PBEsol predicts that BaAu2ZnIn in I-4m2 has a volume per atom of 23.8 Å^3/atom.